formula, case, theory, remark, log10 of the uptake rate on oxidised Cu over that on SiO2 (150 °C), log10 of the uptake rate on oxidised Cu over that on SiO2 (250 °C), log10 of the uptake rate on oxidised Cu over that on SiO2 (350 °C)
Cu2O(100) with 5.6 bridging OH per nm² (a model of copper's native oxide) versus amorphous SiO2 with 4.1 OH per nm², "initial uptake of HfCl4 after the inhibitor trimethoxy(propyl)silane (100 Pa; a layer with a one-molecule gap in each cell wherever it stays), precursor at 10 Pa", transition-state theory on r²SCAN+rVV10 (no better than guessing on published processes), "this method missed its lab check on sticking probabilities; first steps on ideal surfaces, not a film's selectivity; one patch of a glass that a learned potential made; the slab has a lower form; this approach missed its lab check on selectivity", 0.0, 0.0, 0.0